Calculated properties

methylated amorphous SiO2 with 2.8 Si-CH3/nm² and 1.4 OH/nm² (model of SiOCH), full inhibitor layer of benzoic acid (bound by PhCOOH + OH* → C7H5O2* + H2O), 1.45 nm² cell, 0.7 molecules per nm² by r2SCAN+rVV10 (remark: another form might fill its gaps; one patch of a glass that a learned potential made; the slab may have a lower form; this layer may not form) → fractional surface coverage by the molecules' van der Waals spheres 0.22, diameter of the largest pinhole in the layer 10.1 Å, average layer height above the surface, taken at the molecules' uppermost atoms 4.0 Å
metathesis reaction MoI4 + AlCl3 → MoClI3 + AlCl2I in the gas phase by r2SCAN-D4//ωB97X-D3(BJ) (remark: not checked against measurements) → ΔHr(T = 298 K) 19.6 kJ mol⁻¹
perovskite-type CaTiO3 in which lanthanum replaces 6 of the calcium atoms and aluminum replaces 6 of the titanium atoms in 8 formula units, one quasi-random cell, stress-free, space group Amm2, pseudocubic axes a ≤ b ≤ c, single domain at 0 K and fixed strain by DFT (PBEsol) (remark: not checked against measurements; r2SCAN+rVV10 overestimates undoped CaTiO3's permittivity) → ΔD/(ε0 ΔE) along a between E = ±1 MV/cm 40.8, field-induced polarization along a at 1 MV/cm 3.53 μC/cm2, energy storage density at 1 MV/cm along the a axis 1.77 J/cm³
the gas-phase dissociation In(iPr)2 → In(iPr) + iPr by PBE0-D3(BJ)//ωB97X-D3(BJ) (remark: not checked against measurements) → dissociation energy at 0 K 0.74 eV
metathesis reaction MoO2Cl2 + SiH2I2 → MoO2ClI + SiH2ClI in the gas phase by r2SCAN-D4//ωB97X-D3(BJ) (remark: not checked against measurements) → activation enthalpy ΔH‡ at 298 K for the singlet pathway from isolated reactants 92.0 kJ mol⁻¹
Cl-substituted a-InGaZnO4 (initially bare, 6.0 O nm⁻² replaced, 2 Cl for each), 1.16 nm² cell by r2SCAN+rVV10 (remark: a rebuilt layer, which a real surface needn't reach; from a provisional projection; one patch of a glass that a learned potential made) → initial-state average ICOHP of the back bonds to O left unbroken, for surface Zn that gains 2 added Cl neighbours -1.70 eV, mean ICOHP of remaining zinc–oxygen back bonds after the modification at surface Zn attached to 2 added Cl -1.86 eV
MnP-type ZrTe, r2SCAN structure, axes b < c < a by DFT (PBEsol) → Sharvin conductance per unit area through the (001) plane 0.181 ×10¹⁵ S/m², Sharvin conductance per unit area through the (100) plane 0.189 ×10¹⁵ S/m², Sharvin conductance per unit area through the (010) plane 0.229 ×10¹⁵ S/m², Sharvin conductance per unit area through the (110) plane 0.229 ×10¹⁵ S/m², Sharvin conductance per unit area through the (101) plane 0.185 ×10¹⁵ S/m², Sharvin conductance per unit area through the (011) plane 0.222 ×10¹⁵ S/m²
gas-phase reaction AlBrCl2 → AlBrCl + Cl by a collision-limit estimate on PBE0-D3(BJ) with Lindemann falloff (remark: not checked against measurements) → log10(k_max / s⁻¹) at 300 °C in 100 Pa N2, with k_max an upper bound on the rate constant -28.3
gaseous MoF5 by ωB97M-V//PBE0-D3(BJ) → spin multiplicity of the lowest-energy spin state 2
monoclinic ZrO2, O interstitial complexed with an interstitial H atom, charge +1, on the O site with 3 Zr at 2.05 to 2.16 Å by DFT (r2SCAN) → Q_O (Bader, single atom at r = 0.9 Å from the defect centre) -1.35 e, Q_Zr (Bader, single atom at r = 1.7 Å from the defect centre) 2.66 e, Q_O (Bader, single atom at r = 1.7 Å from the defect centre) -0.71 e, Q_Zr (Bader, single atom at r = 2.2 Å from the defect centre) 2.67 e, Q_O (Bader, single atom at r = 2.3 Å from the defect centre) -1.35 e, Q_Zr (Bader, single atom at r = 2.5 Å from the defect centre) 2.65 e
perovskite BaTiO3 with 6 Sn for Ti in 8 formula units, one quasi-random cell, stress-free, space group P4mm, pseudocubic axes a ≤ b ≤ c, single domain at 0 K and fixed strain by DFT (LDA) (remark: not checked against measurements) → secant permittivity along b between ±1 MV/cm 26.6, electric-field-induced polarisation in the b direction under 1 MV/cm 2.27 μC/cm2, charged energy density for a b-axis field of 1 MV/cm 1.13 J/cm³
aqueous cleavage of the Si-N bond of SiCl(OH)2-NHSiH3 (a cluster model of nitride with leftover Cl) by acid hydrolysis with H3O⁺, 3 further explicit waters, etchant at 1 mol/L, an alternative to the lowest path found, associative path by LC-ωPBE-D3(BJ)/SMD//B3LYP-D4 (remark: this method missed its lab check; ωB97M-V's Si-N barriers are far below those from measured etch rates) → overall free-energy barrier ΔG‡ (25 °C, largest climb from the reactants or any earlier minimum) 72.6 kJ mol⁻¹
Cu (Fm-3m), substrate-free layer, 3.92 nm thick, parallel to the (111) plane, 19 atomic layers, 300 K, current along [10-1] by RPBE on rescaled r2SCAN geometries (remark: not checked against measurements) → ballistic Landauer conductance per unit width at μ − EF = -0.2 eV 56.4 G₀/nm, ballistic Landauer conductance per unit width at μ − EF = -0.1 eV 57.0 G₀/nm, ballistic Landauer conductance per unit width at μ − EF = +0.1 eV 57.8 G₀/nm, ballistic Landauer conductance per unit width at μ − EF = +0.2 eV 58.0 G₀/nm
Si(100)-(2×1) with one NH2 and one H coadsorbed on each dimer in a non-alternating arrangement along the row, C atom (in C3H9Si; bonded to 3 H and Si; one of 3 alike) of the adsorbed product of the step N-H* + SiMe3(NMe2) → N-SiMe3* + HNMe2, coverage 0.85 per nm² by r2SCAN ΔSCF on r2SCAN+rVV10 geometries (remark: its lab check passed, but had no case like this; the product may have lower forms) → C 1s core-level binding energy (CLBE, from the surface's pre-adsorption vacuum level, aligned to one measured peak) 288.76 eV
aqueous [MoOF3(OH)(H2O)]⁻ ion, distorted octahedral, doublet by ωB97M-V/SMD//B3LYP-D4 with no outer waters → intrinsic atomic orbital (IAO) charge of the Mo atom 1.90 e, IAO atomic charge averaged over the F ligands -0.63 e, net charge on the water ligand from IAO population analysis 0.09 e, intrinsic atomic orbital (IAO) partial charge of the oxo ligand -0.59 e, partial charge on the hydroxide ligand from intrinsic atomic orbital analysis -0.50 e, IAO charge on the most positive H 0.424 e
4H-SiC, B substituting for Si, 4H polytype, hexagonal (h) Si site, charge -1, no free-carrier scattering, 1e20 defects/cm³ by PBEsol (partly with r2SCAN force constants) + T-matrix and Boltzmann transport (remark: the same calculation in r2SCAN missed its lab check on dopants that give free carriers) → avg. phonon-defect scattering rate (ΔM only, f = 2 THz) 0.030 ns⁻¹, avg. phonon-defect scattering rate (ΔM only, f = 3 THz) 0.15 ns⁻¹, avg. phonon-defect scattering rate (ΔM only, f = 4 THz) 0.48 ns⁻¹, avg. phonon-defect scattering rate (ΔM only, f = 6 THz) 2.5 ns⁻¹, avg. phonon-defect scattering rate (ΔM only, f = 8 THz) 11 ns⁻¹, avg. phonon-defect scattering rate (ΔM only, f = 12 THz) 69 ns⁻¹
a-InZnO (In:Zn = 2:1), In atom (neighbours O at 2.12, 2.14, 2.16 and 2.17 Å; nearest metal In at 3.04 Å; 4.9 Å from the defect) with the most spin in its sphere at an O vacancy holding one H (charge 0; as H on metal; the missing O was bonded to 4 In; nearest metals In at 2.0 Å, In at 2.2 Å, In at 2.2 Å, In at 2.7 Å and Zn at 3.6 Å) by DFT (r2SCAN) (remark: a learned potential made the glass; it may ionize in a larger cell; this form is never the stable one in HSE06) → s-channel spin population in the atom's projector augmented-wave sphere 0.066 electrons, p-electron spin moment of the atom within its PAW sphere 0.047 electrons, d-projected spin population within the atomic PAW sphere 0.008 electrons
perovskite CaHfO3, (001) film at +1% biaxial strain, space group P21/m, pseudocubic axes a ≤ b, single domain at 0 K and fixed strain by DFT (PBEsol) (remark: not checked against measurements) → orientationally averaged static dielectric constant 35.3, static εr perpendicular to the film surface 24.5, static dielectric constant along a 29.7, static dielectric constant along b 51.8, static k value in the c direction 24.5
a shorted capacitor of wurtzite Al0.67Sc0.33N (0001) between Pt(111) electrodes, 8 cation planes thick, ordered alloy with zigzag chains of the rarer cation, fcc Pt strained to fit the film, abrupt single-domain model, with 1/3 N removed and 1/3 O added for each outermost cation at its top interface, polarized toward the top interface by PBEsol on r2SCAN+rVV10 geometries (remark: not checked against measurements) → out-of-plane electric field Ez inside the film (negative if antiparallel to P) -1.6 MV/cm
a-In-Ga-Zn-O (In:Ga:Zn = 1:4:1) containing an H_i defect, 174-atom sample no. 3, Fermi level at the conduction band minimum, against ½H2 by DFT (r2SCAN) (remark: a learned potential made the glass; not checked against measurements; includes a lasting rearrangement of the glass) → minimum formation energy across sites in the -1 charge state (O–H configuration with two electrons trapped nearby) 0.12 eV
TiN(111)/Hf0.5Zr0.5O2 (orthorhombic)/TiN(111) + 5.6 O/nm², O atom (bonded to 3 Ti at 2.21 to 2.28 Å and 2 Zr at 2.23 to 2.24 Å; 2.5 Å from the defect's centre; 1.4 Å outside the electrode's outer plane that the polarization points away from) at an O vacancy (3.8 Å into the orthorhombic Hf0.5Zr0.5O2 from the electrode's outer plane that the polarization points away from) in a stack by PBEsol ΔSCF on r2SCAN geometries (remark: atoms' shifts narrowly missed their lab check; one small model of the interface; the oxide has a head-to-head domain wall; the shift's zero is unsure by a few tenths of an eV) → core-level O 1s binding-energy shift (relative to the mean line 3 to 5.5 Å from the metal in the orthorhombic Hf0.5Zr0.5O2 without the defect) -0.06 eV, initial-state part of the O 1s shift (relative to the mean line 3 to 5.5 Å from the metal in the orthorhombic Hf0.5Zr0.5O2 without the defect) 0.50 eV, final-state (screening) part of the O 1s shift (relative to the mean line 3 to 5.5 Å from the metal in the orthorhombic Hf0.5Zr0.5O2 without the defect) -0.56 eV
gaseous WCp(NO), name: (cyclopentadienyl)(nitrosyl)tungsten by binary-encounter-Bethe (BEB) theory on Hartree-Fock orbitals with an ωB97M-V threshold (remark: not checked against measurements; its ionization threshold is unsure; Hartree-Fock's electronic state may differ from DFT's; a ground state's spin is unsure; spin-contaminated) → k_ion (Maxwellian electrons, kBT = 2 eV) 1e-15 m³/s, k_ion (Maxwellian electrons, kBT = 3 eV) 5.7e-15 m³/s, k_ion (Maxwellian electrons, kBT = 5 eV) 2.9e-14 m³/s, k_ion (Maxwellian electrons, kBT = 10 eV) 1.3e-13 m³/s
a-InGaZnO (In:Ga:Zn = 4:1:1), In atom (bonded to 6 O; 3.66 Å from the defect) at an O vacancy holding one H (charge -1; as H on metal; the missing O was bonded to 3 In and 1 Zn; nearest metals Zn at 1.6 Å, In at 2.1 Å, In at 2.2 Å, In at 3.6 Å and In at 3.7 Å) by HSE06 on r2SCAN geometries (remark: such values missed their lab check, which had only other elements; a learned potential made the glass; it may ionize in a larger cell; metals trap two of the electrons, and in HSE06 such forms are almost never as stable as charge +1; includes a lasting rearrangement of the glass; the sign means little, as η is near 1) → C_Q (e²qQ/h) of ¹¹⁵In -147 MHz
the aqueous cleavage of the Si-N bond of SiH(OH)2-NHSiH3 (a cluster model of silicon nitride) by F⁻, 3 further explicit waters, etchant at 1 mol/L, associative path by B3LYP-D4/C-PCM (remark: this method missed its lab check; ωB97M-V's Si-N barriers are far below those from measured etch rates) → increase in Gibbs energy at 25 °C across the pair of points setting the barrier in ωB97M-V 73.5 kJ mol⁻¹
gas-phase dissociative ionization e⁻ + HfCp(OMe) → Hf(OMe)⁺ + Cp + 2 e⁻ by r2SCAN-D4//ωB97X-D3(BJ) (remark: not checked against measurements) → thermodynamic threshold energy at 0 K 10.39 eV
amorphous In-Ga-Zn oxide (In:Ga:Zn = 1:1:4), Ga atom (bonded to 4 O; 3.48 Å from the defect) at an O vacancy (charge +2; the missing O was bonded to 1 In, 1 Ga and 2 Zn; nearest metals Zn at 1.7 Å, Zn at 2.1 Å, Ga at 2.3 Å, In at 2.7 Å and Zn at 3.1 Å) by HSE06 on r2SCAN geometries (remark: such values missed their lab check; a learned potential made the glass) → gallium-71 quadrupolar coupling C_Q -8.8 MHz
substitutional Cl on the Al site at the metastable variant of the Σ5 (310)[001] symmetric tilt grain boundary in θ-CuAl2, substituting for Al 0.8 Å from the boundary plane, one solute atom per 0.91 nm² by DFT (r2SCAN) (remark: not checked against measurements; a lower structure may exist; the solute relaxes over 1 Å off that site) → segregation energy relative to a substitutional site in bulk CuAl2 (negative = favorable segregation) -0.65 eV
gaseous LaBr2(NH2), name: amidodibromolanthanum by ωB97M-V//ωB97X-D3(BJ) → weight of La-centered 6s orbitals in the relaxed anion's excess-electron orbital 45 %, weight of La-centered 5d orbitals in the relaxed anion's excess-electron orbital 37 %, fraction of the relaxed anion's excess-electron orbital outside the occupied free-atom shells 16 %, rms radius of the anion orbital holding the extra electron after geometry relaxation 2.5 Å
the reaction SiO* → O* + Si* on Al-terminated Al3Ta(110) by RPBE//rev-vdW-DF2 (remark: not checked against measurements) → ΔE_rxn (species adsorbed separately) -0.29 eV
second transition state for Si–N bond breaking in SiCN wet etching by aqueous HF with H3O⁺ (cluster model Si(NH2)3-N(CH3)SiH3), 3 further explicit waters, etchant at 1 mol/L, its parts already together, associative path; at this point: Si-O forms by ωB97M-V/SMD//B3LYP-D4 → Si-N Wiberg bond order (bond to the leaving group) 0.71, IAO net charge q(Si) of the central atom 1.77 e, IAO-derived partial atomic charge on the N being displaced -1.03 e, Wiberg bond index of the forming Si–O bond 0.14
an isolated pair of neutral Pd and Os atoms, lowest electronic state found, relative to the separate atoms by scalar-relativistic Hartree-Fock (remark: not checked against measurements) → potential energy of interaction with the atoms 0.4 Å apart 7854.8 eV, potential energy of interaction with the atoms 0.45 Å apart 5431.0 eV, potential energy of interaction with the atoms 0.5 Å apart 3850.9 eV, potential energy of interaction with the atoms 0.6 Å apart 2088.9 eV, potential energy of interaction with the atoms 0.7 Å apart 1197.9 eV, potential energy of interaction with the atoms 0.8 Å apart 697.6 eV
gaseous Ni(MeCp)(OH), name: hydroxo(methylcyclopentadienyl)nickel by B2GP-PLYP-D3(BJ)//ωB97X-D3(BJ) (remark: not checked against measurements; the double hybrid and the other functionals disagree) → EA (vertical) 1.25 eV, EA (adiabatic) 1.64 eV, VDE (anion) 2.25 eV